Calculated properties

Compound & Symmetry & Case & Method & Remark & Surface energy [J/m2] \\
\hline
Li$_2$BaI$_4$ & I422 & (0 0 1) surface plane & r²SCAN+rVV10 & - & 0.24 \\
RaPd$_2$P$_2$ & P4/mmm & (1 1 1) surface plane & r²SCAN & - & 0.85 \\
La2Ru2Ag & I4/mmm & (101) surface & PBE & - & 0.10 \\
RaNi$_2$As$_2$ & I4/mmm & (0 0 1) surface plane, NSP calculation & r²SCAN & - & 0.70 \\
La$_2$IrSn & I4/mmm & (2 1 1) surface plane & r²SCAN+rVV10 & perhaps lowered by a distortion & 0.30 \\
Ac2Pd2Hg & Cmmm & (041) surface & r²SCAN+rVV10 & - & 0.98 \\
HfZr2 & C2/m & (100) surface & r²SCAN & - & 1.90 \\
Th2BaN3 & P-3m1 & (01-12)-oriented surface & PBE & - & 0.70 \\
DyBeSi & P63/mmc & (0001) surface & r²SCAN & - & 1.93 \\
Li$_4$Pd$_3$H$_3$ & P4/mmm & (0 0 1) surface plane & r²SCAN & - & 0.33 \\
La$_3$Sn & I4/mmm & (1 0 0) surface plane & PBE & - & 0.75 \\
γ-zirconium monohydride & - & (1 0 2) surface plane & r²SCAN+rVV10 & - & 2.15 \\
SrRu$_3$C & Pm$\bar{3}$m & (1 1 0) surface plane & r²SCAN & - & 1.09 \\
KNaThP$_2$ & P$\bar{3}$m1 & (01$\bar{1}$4) surface plane & r²SCAN+rVV10 & - & 0.54 \\
Ti$_2$RuPd & Fm$\bar{3}$m & (1 1 0) surface plane & r²SCAN+rVV10 & - & 2.10 \\
PbMgI$_4$ & P$\bar{3}$m1 & (01$\bar{1}$2) surface plane & r²SCAN+rVV10 & - & 0.23 \\
CsPtGa & P4/nmm & (0 0 1) surface plane & PBE & - & 0.04 \\
LiPt$_3$B & P$\bar{6}$2m & (10$\bar{1}$0) surface plane & r²SCAN & - & 1.49 \\
ThRu$_3$B$_2$ & P6/mmm & (20$\bar{2}$1) surface plane & PBE & - & 2.02 \\
CrB-type tantalum monoboride & - & (0 1 0) surface plane & PBE & - & 3.80 \\
La$_2$Fe & P4$_2$/mnm & (1 0 1) surface plane, NSP calculation & PBE & - & 0.64 \\
ordered Cd$_{0.5}$Zn$_{0.5}$Se$_{0.5}$S$_{0.5}$ & P3m1 & (10$\bar{1}$0) surface plane & r²SCAN+rVV10 & - & 0.51 \\
Ta$_6$C$_2$N & P$\bar{3}$1m & (20$\bar{2}$1) surface plane & r²SCAN & - & 3.30 \\
LiPdZn & Cmmm & (0 1 0) surface plane & r²SCAN & - & 0.87 \\
LaAu & Fm$\bar{3}$m & (2 1 0) surface plane & PBE & - & 0.70 \\
CsY$_3$Te$_4$ & R$\bar{3}$m & (0001) surface plane & PBE & - & 0.27 \\
Ca2Pd2Cd & Immm & (101) surface & r²SCAN & - & 0.94 \\
KAlSi & P4/nmm & (0 0 1) surface plane & r²SCAN & - & 0.10 \\
ScAuSi & P$\bar{6}$m2 & (0001) surface plane, same facet, different termination & PBE & - & 1.37 \\
Ba$_3$PdO & R$\bar{3}$c & (10$\bar{1}$1) surface plane & r²SCAN+rVV10 & - & 0.55 \\
LiRhBi & F-43m & (211) surface & r²SCAN+rVV10 & - & 1.14 \\
sodium azide & C2/m & (1 1 $\bar{1}$) surface plane & r²SCAN+rVV10 & - & 0.24 \\